DFT results

SrPtAl6 in P4/mmm
functional: SCAN+rVV10
electronic density of states near the Fermi level (within about 0.4 eV): 0.282 states/eV per atom

NbAu2 in P6/mmm
functional: optB86b-vdW
electronic density of states near the Fermi level (within about 0.4 eV): 0.386 states/eV per atom

MnFe6Ge6 in P6/mmm
functional: PBEsol
electronic density of states near the Fermi level (within about 0.4 eV): 0.873 states/eV per atom
spin polarization P close to the Fermi level: -49.60 %
maximum spin magnetic moment on a single atom: 3.637 Bohr magnetons

Y8CSe3S4 in R-3m, neutral sulfur-site vacancy (site 2 of 2), 32-atom host supercell
functional: r2SCAN+SOC
electronic density of states near the Fermi level (within about 0.4 eV): 0.370 states/eV per atom

Hf2Ta2SSe7 in P3m1, niobium substitutional on tantalum (next to 3 S and 3 Se), 1 out of 6
functional: MS0
electronic density of states near the Fermi level (within about 0.4 eV): 0.346 states/eV per atom

MgLa2Zn3In4 in C222, silver substitutional on indium (site 2 of 3), 1 out of 12
functional: r2SCAN+rVV10+SOC
electronic density of states near the Fermi level (within about 0.4 eV): 0.346 states/eV per atom

Ag2SnAsSe4 in P1, neutral selenium-site vacancy (next to 3 Ag, 2 As and 1 Sn), 32-atom host supercell
functional: r2SCAN+rVV10
electronic density of states near the Fermi level (within about 0.4 eV): 0.267 states/eV per atom

Ba2Au5Ag5 in Pmmm, neutral Ba vacancy (next to 12 Ag and 6 Au), 24-atom cell
functional: r2SCAN
electronic density of states near the Fermi level (within about 0.4 eV): 0.306 states/eV per atom

HfTi5N5 in C2/m, zirconium substitutional on titanium (site 1 of 3), dopant: Zr, 10%
functional: r2SCAN+SOC
electronic density of states near the Fermi level (within about 0.4 eV): 0.453 states/eV per atom

Sc2MoGa5 in I4mm, neutral antisite molybdenum on the gallium sublattice (10-fold site), 32-atom host supercell
functional: r2SCAN+SOC
electronic density of states near the Fermi level (within about 0.4 eV): 0.383 states/eV per atom

MoCo4Pt in F-43m, neutral antisite molybdenum on the platinum sublattice, 24-atom host supercell
functional: WC
electronic density of states near the Fermi level (within about 0.4 eV): 1.506 states/eV per atom
spin polarization P close to the Fermi level: -36.50 %
net spin magnetic moment per cell: 18.42 Bohr magnetons
maximum spin magnetic moment on a single atom: 1.208 Bohr magnetons

L10 AuCu in P4/mmm, W substituting for Cu, 1 in 16
functional: r2SCAN
electronic density of states near the Fermi level (within about 0.4 eV): 0.351 states/eV per atom

VMn3Se6 in R3
functional: optPBE-vdW
remark: not the ground state
electronic density of states near the Fermi level (within about 0.4 eV): 0.865 states/eV per atom
spin polarization P close to the Fermi level: -3.74 %
maximum spin magnetic moment on a single atom: 2.866 Bohr magnetons

WIrRh2 in Amm2, neutral rhodium-site vacancy (site 3 of 3), 32-atom host supercell
functional: r2SCAN
electronic density of states near the Fermi level (within about 0.4 eV): 0.608 states/eV per atom

In2Te in P-3m1, iodine substitutional on tellurium, 1 out of 9
functional: MS-PBEl
remark: doubtful
electronic density of states near the Fermi level (within about 0.4 eV): 0.289 states/eV per atom

alpha-Ti in P63/mmc, Ru substituting for Ti, 1 in 36
functional: HSE06
electronic density of states near the Fermi level (within about 0.4 eV): 0.728 states/eV per atom

Sr2Cu4Ga3Sn in P-4m2, neutral copper-site vacancy (site 1 of 3), 30-atom host supercell
functional: SOGGA
electronic density of states near the Fermi level (within about 0.4 eV): 0.458 states/eV per atom

Zr4AuSnC2 in P-6m2, neutral interstitial hydrogen, 32-atom host supercell
functional: HSE06
electronic density of states near the Fermi level (within about 0.4 eV): 0.428 states/eV per atom

CaLa4Ag5 in P4/mmm
functional: HSEsol
electronic density of states near the Fermi level (within about 0.4 eV): 0.692 states/eV per atom

SrPdAs in P63/mmc, cobalt substitutional on palladium, 1 out of 8
functional: PBEsol
remark: doubtful
electronic density of states near the Fermi level (within about 0.4 eV): 0.542 states/eV per atom

CaPtPdAl2 in P4/nmm
functional: SOGGA
electronic density of states near the Fermi level (within about 0.4 eV): 0.484 states/eV per atom

A15 trimolybdenum silicide
functional: vdW-DF2
remark: doubtful: the average over energy may be far from the value at the Fermi level itself, and can even change the other way
electronic density of states near the Fermi level (within about 0.4 eV): 0.500 states/eV per atom

V3Mo8 in C2/m, Ti substituting for V (site 2 of 2), 1 in 9
functional: LDA
electronic density of states near the Fermi level (within about 0.4 eV): 0.594 states/eV per atom

NbWRuCo5 in Pmm2, neutral cobalt-site vacancy (site 2 of 5), 32-atom host supercell
functional: WC
electronic density of states near the Fermi level (within about 0.4 eV): 1.004 states/eV per atom

La4Pt in I4/m, neutral La vacancy, 25-atom cell
functional: r2SCAN
electronic density of states near the Fermi level (within about 0.4 eV): 1.242 states/eV per atom

LaIr2GeSi in I4mm
functional: HLE17
electronic density of states near the Fermi level (within about 0.4 eV): 0.784 states/eV per atom

CaCu3 in R-3m
functional: PBEsol
electronic density of states near the Fermi level (within about 0.4 eV): 0.404 states/eV per atom

NbIrCo in Cmcm
functional: SOGGA
electronic density of states near the Fermi level (within about 0.4 eV): 0.713 states/eV per atom

TiCo2Pt in P4/mmm
functional: r2SCAN
electronic density of states near the Fermi level (within about 0.4 eV): 0.780 states/eV per atom

Ca2YPt9 in C2/m
functional: PBEsol
electronic density of states near the Fermi level (within about 0.4 eV): 0.625 states/eV per atom

D022 TaPd3 in I4/mmm, Mg substituting for Pd (site 1 of 2), 1 in 27
functional: r2SCAN
electronic density of states near the Fermi level (within about 0.4 eV): 0.393 states/eV per atom

TaW3S4Se4 in Cm, antimony substitutional on selenium (site 1 of 4), dopant: Sb, 12.5%
functional: r2SCAN+D3(BJ)
electronic density of states near the Fermi level (within about 0.4 eV): 0.254 states/eV per atom